{"formula": "MgLaGa2Al", "sg": "I-4m2, #119", "case": "(100)-oriented surface, 10.8 Å thick film", "xc": "MACE-MPA-0 (machine-learned potential)", "E_surf [J/m2]": 0.97}
{"formula": "BeO", "sg": "F-43m", "case": "(110) surface, 13.4 Å film", "xc": "HSE06", "valence band maximum below the vacuum level [eV]": 8.39}
{"formula": "Y3Ir2NiAl3", "sg": "P-62m, #189", "case": "(10-10)-oriented surface, 6.0 Å thick film", "xc": "HSE06", "calculated band-gap energy [eV]": 0.00}
{"formula": "SrScAs", "sg": "I4/mmm", "case": "(100) surface, 4.4 Å film", "xc": "PBEsol", "average DOS within approximately ±0.2 eV of the Fermi level [states/eV per atom]": 1.924}
{"formula": "NbCu2Zn3", "sg": "P4/mmm, #123", "xc": "MACE-MPA-0 (machine-learned potential)", "remark": "doubtful: it relaxed to a cell whose proportions differ from the given one's by over 8%; without LO-TO splitting", "highest optical phonon frequency at Γ [cm^-1]": 218}
{"formula": "NbW3Se7Te", "sg": "P3m1", "xc": "r²SCAN+rVV10", "average DOS within approximately ±0.4 eV of the Fermi level [states/eV per atom]": 0.264}
{"formula": "RuIn2", "sg": "P4/mmm, #123", "case": "In_i (q = 0) center, In-rich environment, 24 atoms per supercell", "xc": "r2SCAN", "formation energy E_f [eV]": 1.82}
{"formula": "Sc3Pt2Sn3", "sg": "P31m, #157", "case": "Sc_Sn (q = 0) center, 24-site supercell, all Δμ = 0 relative to the elemental phases", "xc": "r2SCAN", "formation energy E_f [eV]": -0.33}
{"formula": "In3Ga4P5As2", "sg": "Cm", "case": "neutral Ga-on-As antisite (next to 4 Ga), 42-atom cell", "xc": "TPSSh", "remark": "doubtful: the moment doesn't fit the electron count, so bands are partly filled on this k-mesh", "calculated energy gap between occupied and unoccupied states [eV]": 0.000, "total magnetization of the cell [Bohr magnetons]": 1, "largest on-site spin moment [Bohr magnetons]": 0.085}
{"formula": "FeCo3Sn4", "sg": "Im-3m", "xc": "WC", "remark": "doubtful: it includes the strain energy of another functional's geometry", "ΔE_f [eV per atom]": 0.10}
{"formula": "cubic BaSnO3", "case": "Ru_Sn center, 1 of 8 replaced", "xc": "mBEEF", "total magnetization of the cell [Bohr magnetons]": 2, "largest on-site spin moment [Bohr magnetons]": 1.424}
{"formula": "Mn4GaAl5", "sg": "C2/m", "case": "(100) surface, 11.8 Å film", "xc": "r2SCAN", "workfunction [eV]": 4.57}